DFT results

compound	symmetry	system	method	remark	CBM effective mass [m_e]
CdCl$_2$	R$\bar{3}$m, #166	sheet, thickness 1 layer	PBE+D3(BJ)	-	0.47
Pb$_2$MoWO$_8$	I$\bar{4}$, #82	-	GGA-PBEsol	-	1.02
Hf$_3$ZrSSe$_7$	Cm, #8	-	GGA-PBE	doubtful: the gap is so narrow that the bands may be inverted	0.41
BiSbI6	P312	-	DFT-LDA	-	0.32
Na$_2$TaNbO$_6$	P4/mmm, #123	-	GGA-PBEsol	doubtful	0.39
Bi3GaO6	R3	-	PBE+D3(BJ)	-	1.52
SnSiGe$_2$O$_8$	Imm2, #44	-	GGA-PBEsol	-	0.25
Sc3Al2InN6	Cm	-	SCAN	-	0.46
Al$_4$AsP$_2$Sb	Pmm2, #25	-	GGA-PBE	-	0.28
Li$_4$Ta$_3$NbO$_{12}$	R3, #146	-	DFT-LDA	doubtful	1.10
LaYTaNbO$_8$	C2, #5	-	DFT-LDA	doubtful	1.43
MgZn$_3$Si$_4$N$_8$	P1, #1	-	r²SCAN	-	0.34